Simulation summary

Task: estimate the r2SCAN+rVV10 result for a shorted FeCAP made of (001)-oriented Pca21 Hf0.5Zr0.5O2 and Mo(110) electrodes (8 cation planes thick, ordered alloy, bcc Mo strained to fit the film, single domain, polarization counted from cubic fluorite, with In in place of all the outermost cations and 1/2 O removed for each outermost cation at its top interface, polarized toward the top interface, at the interface that the polarization points toward) (remark: not checked against measurements; an interface reacted).
Answer: out-of-plane separation Δz between the film's outermost cations and the electrode's terminating plane 2.53 Å, vertical buckling in the electrode's terminating layer at the interface 0.25 Å, σ_Bader (electrode half next to the interface) 3.19 e/nm², average net Bader charge of the outermost O in the film -1.08 e and z(outermost O) − z(outermost cations) in the film (z pointing outward) 1.34 Å

Q: What does rev-vdW-DF2 give for HCOO adsorbed on the Ir(111) surface with 1.9 preadsorbed acetylacetonate ligands per nm² (1.61 nm² cell, acac: acetylacetonate) (remark: this method missed its lab check on clean surfaces; the clean surface's cell may differ in width)?
A: The change in adsorption energy relative to the clean surface (positive = weaker binding) is -0.08 eV.

Task: estimate the DFT-PBEsol result for the band of the antisymmetric Si-C stretch of CH3 bonded to Si (mixed with the rock of CH3 bonded to Si; 2 modes per cell) at the reacting site after the step O-H* + SiMe3(NMe2) → O-SiMe3* + HNMe2 on a-HfO2 terminated by OH at an areal density of 6.7 nm⁻² (simulation cell of 1.2 nm²) (remark: not checked against measurements; one small patch, and a learned potential made the glass; the product may have lower forms).
Answer: IR intensity per cell with the field normal to the surface 0.4 km/mol

Q: What does rev-vdW-DF2 give for the band of the O-H stretch of weakly hydrogen-bonded OH bonded to Si (one mode per cell) at the reacting site before the step O-SiH3* + H2O → O-SiH2(OH)* + H2 (earlier: SiH3(NiPr2) binds at O-H and loses NiPr2 as HNiPr2) on low-cristobalite SiO2(101) (single-silanol coverage: 4.9 nm⁻²) (simulation cell of 1.6 nm²) (remark: such values missed their lab check in r2SCAN+rVV10)?
A: The band position (harmonic approximation) is 3631 cm⁻¹.

Task: estimate the r2SCAN+rVV10 + transition-state theory with a kT/h prefactor result for a regular Si-N bond near the interface of Si3N4 on Si(001) (0.5 Å into the Si from interface 1, total charge 0, reaction: among the atoms of Si-N + HF, a step that breaks F-H and forms Si-F and N-H) (remark: one path at one site in one model; a more direct path may be much lower; not checked against measurements).
Answer: lg(k_f/s⁻¹), ZPE-corrected, at 125 °C 6.4, lg(k_f/s⁻¹), ZPE-corrected, at 400 °C 9.3, log10 of the backward rate constant in s⁻¹, including ZPE correction, at 125 °C 5.3 and log10 of the backward rate constant in s⁻¹, including ZPE correction, at 400 °C 8.6

Q: What does finite-field PBEsol give for those unreacted O-H bonds that were held in place (19 per cell) around the step O-MoCl4* + H2O → O-MoCl3(OH)* + HCl (earlier: MoCl5 binds at O-H and loses Cl as HCl) on surface-hydroxylated α-Al2O3(0001) with bridge-bonded OH at an areal density of 15.3 nm⁻² (simulation cell of 1.4 nm²) (remark: not checked against measurements; each bond is taken as a local mode)?
A: The ΣI_IR of their stretches (before the step, E ∥ surface normal) is 313 km/mol.

Q: What does DFT-HSE06 give for Al on Si's site next to Si on C's site in 4H-SiC [P63mc] (on the quasi-cubic site of C and the quasi-cubic site of Si, net spin 0 μB at charge +1 and 1 μB at charge 0) (remark: such energies were too low in their lab check)?
A: The vertical optical emission energy, conduction band to defect, charge +1 before capture is 1.92 eV, the vertical defect-to-conduction-band transition energy, initial charge 0 is 2.87 eV, the vertical emission energy for radiative hole capture at charge state 0 is 0.27 eV and the vertical hole photoionization energy of the defect in charge state +1 is 1.22 eV.

Q: What does harmonic transition-state theory on optB88-vdW//rev-vdW-DF2 give for the reaction Ru(cymene)(chd)* → Ru(cymene)* + chd* on Ru(10-15) precovered with 0.6 cymene per nm² (1.69 nm² cell, chd: 1,3-cyclohexadiene, cymene: p-cymene) (remark: the same calculation in rev-vdW-DF2 missed its lab check on clean surfaces' barriers; the barrier may be far too high, as the path may not begin at the reactant's lowest pose; the layer rearranges into a higher form than its reference, and a lower one may exist; close to its periodic image, so may depend on the cell's size; the search may have missed a lower arrangement of the layer; may be too fast, as any rise to the separated fragments isn't counted)?
A: The log10 of the reactive sticking probability at 300 °C, assuming no blocking by the layer is 0.0.

Q: What does PBEsol on HSE06 geometries give for S on O's site in HfZrO4 [Pc] (polar orthorhombic phase, Hf and Zr in alternate (001) planes, charge +1, spin 1/2, on the O site with 2 Hf and 1 Zr at a mean 2.11 Å, about C1 symmetry, nucleus: S with 2 Hf at 2.37 to 2.47 Å, 1 Zr at 2.50 Å and 2 O at 2.60 to 2.65 Å, part of the defect and with the most spin) (remark: this charge is never the stable one)?
A: The C_Q(³³S) is -30.3 MHz and the net unpaired spin inside the atomic Voronoi polyhedron is 0.546 electrons.

Q: What does DFT-r2SCAN give for migration of the helium interstitial in cobalt monosilicide (CoSi) [P213, cubic] (highest saddle point along the three-dimensional migration path, He adjacent to 1 Co and 1 Si)?
A: The net Bader charge of helium is -0.17 e and the He Bader volume is 3.5 Å³.

Task: estimate the ωB97M-V/SMD//B3LYP-D4 result for the cleavage of the Si–O bond by H3PO4 in water for the SiF3-OSi(OH)3 cluster model of SiO2 (1 extra explicit H2O, 1 M etchant, associative mechanism) (remark: this method missed its lab check; in ωB97M-V/SMD it lies below a neighboring minimum, so is no barrier from that side).
Answer: G_rel of the 3rd TS (H transfer, T = 25 °C, zero at separated reactants) 27.5 kJ mol⁻¹

Task: estimate the DFT-PBEsol result for the band of the symmetric Ru-O stretch of O bonded to Pt and Ru (one mode per cell) at the reacting site after the step RuO4 → RuO3* + O* on pristine Pt(111) (simulation cell of 1.1 nm²) (remark: the product may have lower forms).
Answer: mean bond length ⟨r⟩ of the stretching bonds 1.779 Å

Task: estimate the ωB97X-D3(BJ) result for the transition state of the gas-phase silylation TaH3Cp2 + SiH4 → TaH3(SiH3)Cp + CpH (via the spin-singlet route).
Answer: abs(ν_imag) 25 cm⁻¹, internuclear distance R(Ta–H) of the additional bond between the two reactant fragments 1.92 Å, Mayer bond order (MBO) of the additional Ta–H bond linking the reactants 0.30, H–Si bond length for the shorter additional bond between the two reactants 1.65 Å, Mayer bond order of the shorter additional H-Si bond between the two reactants 0.50 and H–Si bond length for the longer additional bond between the two reactants 1.76 Å

Q: What does PBEsol on HSE06 geometries give for the complex formed by substitutional gold and substitutional bismuth (Au_Si–Bi_Si) in diamond cubic silicon [Fd-3m, cubic] (S = 3/2 center, net charge +1, symmetry ~C3v) (remark: the ground state is unsure; not a gapped ground state in this method)?
A: The spin population summed over all Au atoms is 0.37 electrons, the spin population summed over all Bi atoms is 0.15 electrons and the spin population summed over all Si atoms is 2.48 electrons.

Q: What does HSE06-D3(BJ) on r2SCAN+rVV10 geometries give for one B atom on free-standing monolayer h-BN with a 21.8° tilt boundary of pentagons and heptagons, with B-B bonds (arriving from underneath, at its landing site on the relaxed, face-asymmetric defect) (remark: bonds of the sheet break open; the gap may be that of the cell's other boundary)?
A: The computed Γ-point energy gap E_g in a supercell with 96 sheet atoms is 2.41 eV.

Q: What does ωB97M-V//ωB97X-D3(BJ) give for the gas-phase ion-pair formation e⁻ + Mn(OH)(Me-amd) → Mn(OH)⁺ + Me-amd⁻ + e⁻ (Me-amd: N,N'-dimethylacetamidinato) (remark: not checked against measurements)?
A: The thermodynamic threshold energy at 0 K is 9.57 eV.